{"compound": "Si dangling bond with one Ge and two O back-bonds close to the interface between a SiO2 overlayer and Ge(001)", "system": "1.1 Å into the amorphous SiO2 from interface 2, total charge 0, reaction: Si• + H2 → Si-H + H", "method": "RPBE", "remark": "one path at one site in one model; the bonds that change differ from those named; the released atom ends up bonded, not free; an end point may not be fully relaxed; the path dips below its start; the same calculation in HSE06 missed its lab check", "energy of the initial state with respect to the neutral dangling bond plus free H2 [eV]": -0.31}
{"compound": "Ge dangling bond back-bonded to three Ge atoms near the GeO2/Ge(111) interface", "system": "0.9 Å into the Ge from interface 2, total charge 0, reaction: Ge• + H2 → Ge-H + H", "method": "HSE06 hybrid DFT", "remark": "one path at one site in one model; the released atom ends up bonded, not free; not checked against measurements", "energy of the initial state with respect to the neutral dangling bond plus free H2 [eV]": 0.14, "relative energy of the transition state (zero: separated neutral dangling bond and H2 gas molecule) [eV]": 1.56, "E_FS − E(DB⁰) − E(H2, gas) [eV]": 0.77}